amorphous InGaZnO4, O atom (bonded to 1 In and 2 Zn; 3.22 Å from the defect) at an O vacancy holding one H (charge +1; as H on metal; the missing O was bonded to 1 In and 3 Zn; nearest metals Zn at 1.8 Å, Zn at 2.0 Å, In at 2.2 Å, Zn at 2.6 Å and Ga at 3.3 Å) by DFT (r2SCAN) (remark: not checked against measurements; a learned potential made the glass; without the cell's charged background, about 0.2 eV higher per unit of positive charge; with the core hole its sign may differ) => initial-state O 1s binding energy relative to the average for oxygen in the defect-free film -0.48 eV, initial-state O 1s core-level shift (CLS) from the same atom's binding energy in the pristine structure 0.21 eV